AlCOSc in #186 by r2SCAN => O 2p PDOS per atom integrated over occupied states 5.1, O 2p-band center vs. VBM (occupied states) -4.95 eV
Ca5InPd6 in #71 by r2SCAN => Pd 4d PDOS per atom integrated over occupied states 9.6, E_F-referenced center of mass of the occupied Pd 4d partial DOS -2.83 eV, In 5s PDOS per atom integrated over occupied states 1.3, E_F-referenced center of mass of the occupied In 5s partial DOS -5.98 eV, In 5p PDOS per atom integrated over occupied states 2.4, E_F-referenced center of mass of the occupied In 5p partial DOS -2.84 eV
AgGeSr in #44 by r2SCAN => Ag 4d PDOS per atom integrated over occupied states 9.8, E_F-referenced center of mass of the occupied Ag 4d partial DOS -5.47 eV, Ge 4s PDOS per atom integrated over occupied states 1.7, E_F-referenced center of mass of the occupied Ge 4s partial DOS -8.69 eV, Ge 4p PDOS per atom integrated over occupied states 3.6, E_F-referenced center of mass of the occupied Ge 4p partial DOS -2.57 eV
C12H11NO3 in #2 by r²SCAN+rVV10 => C 2p PDOS per atom integrated over occupied states 2.7, C 2p-band center vs. VBM (occupied states) -5.18 eV, H 1s PDOS per atom integrated over occupied states 0.6, H 1s-band center vs. VBM (occupied states) -5.82 eV, O 2p PDOS per atom integrated over occupied states 4.6, O 2p-band center vs. VBM (occupied states) -4.14 eV
La2Pd6GeB in R-3m by r2SCAN => La 5d PDOS per atom integrated over occupied states 1.9, E_F-referenced center of mass of the occupied La 5d partial DOS -2.83 eV, La 4f PDOS per atom integrated over occupied states 0.2, E_F-referenced center of mass of the occupied La 4f partial DOS -2.52 eV, Pd 4d PDOS per atom integrated over occupied states 9.2, E_F-referenced center of mass of the occupied Pd 4d partial DOS -3.42 eV
AgLa2P3Pd4 in #115 by r2SCAN => Ag 4d PDOS per atom integrated over occupied states 9.8, E_F-referenced center of mass of the occupied Ag 4d partial DOS -5.12 eV, P 3p PDOS per atom integrated over occupied states 3.7, E_F-referenced center of mass of the occupied P 3p partial DOS -3.80 eV
GaLu3Se2 in #71 by r2SCAN => Lu 5d PDOS per atom integrated over occupied states 2.1, Lu 4f PDOS per atom integrated over occupied states 14, E_F-referenced center of mass of the occupied Lu 4f partial DOS -5.69 eV, Ga 4s PDOS per atom integrated over occupied states 1.1, E_F-referenced center of mass of the occupied Ga 4s partial DOS -6.37 eV, Ga 4p PDOS per atom integrated over occupied states 2.6
AlPd2Y5 in #140 by r2SCAN => Y 4d PDOS per atom integrated over occupied states 1.9, E_F-referenced center of mass of the occupied Y 4d partial DOS -1.69 eV, Pd 4d PDOS per atom integrated over occupied states 9.3, E_F-referenced center of mass of the occupied Pd 4d partial DOS -3.59 eV, Al 3p PDOS per atom integrated over occupied states 2.7, E_F-referenced center of mass of the occupied Al 3p partial DOS -1.47 eV
GaSc2Zr in #123 by r2SCAN => Ga 4p PDOS per atom integrated over occupied states 2.7, E_F-referenced center of mass of the occupied Ga 4p partial DOS -2.14 eV
GeLa2Ni4Si3 in #115 by r2SCAN => La 5d PDOS per atom integrated over occupied states 2.4, E_F-referenced center of mass of the occupied La 5d partial DOS -2.89 eV, La 4f PDOS per atom integrated over occupied states 0.2, E_F-referenced center of mass of the occupied La 4f partial DOS -1.97 eV, Ni 3d PDOS per atom integrated over occupied states 8.8, E_F-referenced center of mass of the occupied Ni 3d partial DOS -2.14 eV
C6H12O12·2H2O in P-1 by r²SCAN+rVV10 => C 2p PDOS per atom integrated over occupied states 2.0, C 2p-band center vs. VBM (occupied states) -6.43 eV, H 1s PDOS per atom integrated over occupied states 0.4, H 1s-band center vs. VBM (occupied states) -7.40 eV, O 2p PDOS per atom integrated over occupied states 4.8, O 2p-band center vs. VBM (occupied states) -4.16 eV
Ag4Ca7Sr3 in #12 by r2SCAN => Ag 4d PDOS per atom integrated over occupied states 9.9, E_F-referenced center of mass of the occupied Ag 4d partial DOS -5.00 eV